DFT results

Calculations on Pb4SrSe4S in No. 71 with r2SCAN (remark: doubtful) yield a CBM effective mass of 0.22 m_e. With r2SCAN, we obtain for Zr3Ca2O8 in No. 12 a CBM effective mass of 1.10 m_e. Calculations on Na5AsO4Te in No. 129 with mBJ yield a CBM effective mass of 0.51 m_e. With r2SCAN, we obtain for MgLiKO2 in No. 12 a CBM effective mass of 0.46 m_e. Calculations on a 2D slab of HgTeCl in No. 2 (1 ML) with r2SCAN+D3(BJ) yield a CBM effective mass of 0.39 m_e. With PBEsol, we obtain for BeMnTe2 in No. 8 (remark: not the ground state) a CBM effective mass of 1.81 m_e. Calculations on Al2MgGeO6 in No. 15 with r2SCAN yield a CBM effective mass of 0.44 m_e. With r2SCAN+SOC, we obtain for Al2Ga2InN5 in No. 107 a CBM effective mass of 0.56 m_e.